| compound | space group | theory | V/N [Å³/atom] |
|---|---|---|---|
| TaNb₃C₂N₂ | No. 139 | DFT-PBEsol | 10.7 |